Computed values

r2SCAN+rVV10 predicts that Ca5 Mn1 Se6 [No. 12] (T = 300 K) has a cubic anharmonicity of the forces at classical thermal amplitudes as a percentage of the harmonic term of 19 and a % of heat-carrying phonon scattering from 4ph processes of 22.